DFT results

When a magnesium-for-tungsten substitution in hexagonal tungsten carbide (4.17% Mg) is calculated with PBEsol, the density of states within about 0.4 eV of the Fermi energy is 0.255 states/eV per atom. When a neutral native calcium interstitial in Sr$_4$CaAl$_9$ (space group R$\bar{3}$m, no. 166) (28-atom cell) is calculated with r2SCAN, the density of states within about 0.4 eV of the Fermi energy is 0.409 states/eV per atom. We ran PBEsol on a nickel-for-zinc substitution in ZnIn$_7$ (space group Fm$\bar{3}$m, no. 225) (1 in 4) and found that its density of states within about 0.4 eV of the Fermi energy is 0.515 states/eV per atom. When Nb substituting for Ag in alpha′-Ag3In (space group Pm-3m) (1 in 24) is calculated with r²SCAN+D3(BJ), the density of states within about 0.4 eV of the Fermi energy is 0.304 states/eV per atom. When Ta substituting for Co in Heusler TiCo2Al (space group Fm-3m) (1 in 16) is calculated with r2SCAN (remark: doubtful), the density of states within about 0.4 eV of the Fermi energy is 0.349 states/eV per atom, the spin polarization around the Fermi energy is 57.17 %, the M$_{tot}$ per cell is 10 μ_B and the largest single-site spin moment (m$_{max}$) is 1.101 μ_B. We ran r²SCAN+D3(BJ) on a neutral sulfur-on-tin antisite defect (site 2 of 2) in Ta$_2$Sn$_2$S$_7$Se (space group P3m1, no. 156) (48-atom cell) and found that its density of states within about 0.4 eV of the Fermi energy is 0.296 states/eV per atom. When a neutral vacant nitrogen site (site 3 of 6) in ZrTi$_4$NbN$_6$ (space group P3m1, no. 156) (48-atom cell) is calculated with r2SCAN (remark: doubtful: the cells may differ in a second way, such as a distortion that only some of them made, so their differences needn't come from the stated change), the density of states within about 0.4 eV of the Fermi energy is 0.398 states/eV per atom. We ran r²SCAN+rVV10 on a palladium-for-cobalt substitution in Ti$_3$Co (space group Cmcm, no. 63) (1 in 6) and found that its density of states within about 0.4 eV of the Fermi energy is 1.173 states/eV per atom.